Computed values

| compound | space group | functional | result | observed |
|---|---|---|---|---|
| Sc3 Se4 | #65 | the RPA on formation and cohesion (on r2SCAN's orbitals) | RPA cohesive energy 4.94 eV per atom; RPA formation energy -1.90 eV per atom | - |
| ZrPt3 | R-3m | the RPA on formation and cohesion (on r2SCAN's orbitals) | RPA cohesive energy 6.77 eV per atom | - |
| Sc1 Zn2 | #194 | the RPA on formation and cohesion (on r2SCAN's orbitals) | RPA cohesive energy 2.38 eV per atom; RPA formation energy -0.33 eV per atom | - |
| lithium scandium oxide (LiScO2) | #62 | the RPA on formation and cohesion (on r2SCAN's orbitals) | RPA cohesive energy 5.81 eV per atom; RPA formation energy -3.24 eV per atom | - |
| trogtalite (cobalt diselenide) | - | the RPA on formation and cohesion (on r2SCAN's orbitals) | RPA cohesive energy 3.30 eV per atom | - |
| CaZr3P4 | R-3m | the RPA on formation and cohesion (on r2SCAN's orbitals) | RPA cohesive energy 5.52 eV per atom | - |
| ScPdB | P-62m | the RPA on formation and cohesion (on r2SCAN's orbitals) | RPA cohesive energy 5.03 eV per atom; RPA formation energy -0.67 eV per atom | - |
| HfPt6In | Fm-3m | the RPA on formation and cohesion (on r2SCAN's orbitals) | RPA cohesive energy 6.08 eV per atom | - |
| TiIrSi | Pnma | the RPA on formation and cohesion (on r2SCAN's orbitals) | RPA cohesive energy 6.41 eV per atom | - |
| Cl1 O3 Sc1 Sr2 | #113 | the RPA on formation and cohesion (on r2SCAN's orbitals) | RPA cohesive energy 5.57 eV per atom; RPA formation energy -3.35 eV per atom | - |
| Al10 Mg1 O16 | #160 | the RPA on formation and cohesion (on r2SCAN's orbitals) | RPA cohesive energy 6.06 eV per atom; RPA formation energy -3.36 eV per atom | - |
| wurtz-kesterite Ag2ZnSiS4 | - | the RPA on formation and cohesion (on r2SCAN's orbitals) | RPA cohesive energy 3.37 eV per atom; RPA formation energy -0.62 eV per atom | - |
| S3 Sn1 | #11 | the RPA on formation and cohesion (on r2SCAN's orbitals) | RPA cohesive energy 3.23 eV per atom | - |
| Al1 B4 C4 Li1 | #12 | the RPA on formation and cohesion (on r2SCAN's orbitals) | RPA cohesive energy 5.74 eV per atom; RPA formation energy -0.20 eV per atom | - |
| Cd1 Li2 Sn1 | #225 | the RPA on formation and cohesion (on r2SCAN's orbitals) | RPA cohesive energy 2.12 eV per atom | - |
| As1 S2 | #4 | the RPA on formation and cohesion (on r2SCAN's orbitals) | RPA cohesive energy 2.91 eV per atom; RPA formation energy -0.15 eV per atom | - |
| rock-salt scandium monoarsenide | - | the RPA on formation and cohesion (on r2SCAN's orbitals) | RPA cohesive energy 4.85 eV per atom | cohesive energy 945 kJ/mol (heats of formation) |
| Pt1 Si4 Zr4 | #12 | the RPA on formation and cohesion (on r2SCAN's orbitals) | RPA cohesive energy 6.24 eV per atom | - |
| Ni6 Sn1 Zn1 | #187 | the RPA on formation and cohesion (on r2SCAN's orbitals) | RPA cohesive energy 3.90 eV per atom | - |
| B4 Ba1 C4 Ca1 | #127 | the RPA on formation and cohesion (on r2SCAN's orbitals) | RPA cohesive energy 5.77 eV per atom; RPA formation energy -0.36 eV per atom | - |
| B2 Mo2 O9 | #5 | the RPA on formation and cohesion (on r2SCAN's orbitals) | RPA cohesive energy 5.60 eV per atom; RPA formation energy -2.07 eV per atom | - |
| Ca2 Ge1 Pd3 | #166 | the RPA on formation and cohesion (on r2SCAN's orbitals) | RPA cohesive energy 3.72 eV per atom; RPA formation energy -0.77 eV per atom | - |
| Sn1 Ti2 | #194 | the RPA on formation and cohesion (on r2SCAN's orbitals) | RPA cohesive energy 4.57 eV per atom | - |
| Be9 Mo2 Ti1 | #166 | the RPA on formation and cohesion (on r2SCAN's orbitals) | RPA cohesive energy 4.11 eV per atom | - |
| B3 Co1 Ti1 W2 | #63 | the RPA on formation and cohesion (on r2SCAN's orbitals) | RPA cohesive energy 6.65 eV per atom | - |
| As2 Ca1 O6 | #162 | the RPA on formation and cohesion (on r2SCAN's orbitals) | RPA cohesive energy 4.50 eV per atom | - |
| Nb2 Si1 Sn2 Zr3 | #46 | the RPA on formation and cohesion (on r2SCAN's orbitals) | RPA cohesive energy 5.97 eV per atom | - |